Simulation summary

Task: estimate the r2SCAN result for Pd2RhSn (I-4m2).
Answer: mean Bader basin volume (Pd) 15.7 Å³, mean Bader basin volume (Rh) 16.4 Å³ and mean Bader basin volume (Sn) 15.3 Å³

Task: estimate the r2SCAN result for CuPtTeO6 (C2/c).
Answer: electron density of states mass 5.6 m_e, effective density of conduction states at 300 K 3.3e+20 per cm³, distance to the next conduction band of its spin 1.68 eV, hole mass 2.7 m_e, hole density of states mass 5.2 m_e and effective density of valence states at 300 K 3e+20 per cm³

Q: What does r2SCAN+rVV10 give for Cs3ThU3Se8 (R-3m)?
A: The quadrupole coupling size (Th) is 848 MHz and the highest NQR line (Th) is 254 MHz.

Task: estimate the r2SCAN result for Ca2LaAlO (P4/mmm).
Answer: shear modulus 44.5 GPa, Young's modulus 107 GPa, Poisson ratio 0.21, density 3.69 g/cm³, hydrostatic bulk modulus 60.9 GPa and universal anisotropy index 0.16

Q: What does r2SCAN give for GdSb2O4I (P4/mmm)?
A: The electron mass (in the ab plane) is 0.18 m_e and the electron mass (along c) is 0.43 m_e.

Q: What does r2SCAN give for BaCaLa2In4 (R-3m)?
A: The quadrupole coupling size (Ca) is 0.111 MHz, the highest NQR line (Ca) is 0.024 MHz, the field gradient Vzz (La) is 1.59 ×10²¹ V/m², the field gradient's asymmetry (La) is 0.00, the quadrupole coupling size (La) is 7.91 MHz and the highest NQR line (La) is 1.70 MHz.

Task: estimate the r2SCAN+rVV10 result for Ca2PdBi2 (C2/m).
Answer: mean interband ε2 from 800 to 2500 nm 21

Q: What does r2SCAN+U give for Rb2U(PO4)2 (P-3)?
A: The mean Bader charge (Rb) is 0.90 e, the mean Bader charge (U) is 2.79 e, the mean Bader charge (P) is 3.87 e and the mean Bader charge (O) is -1.54 e.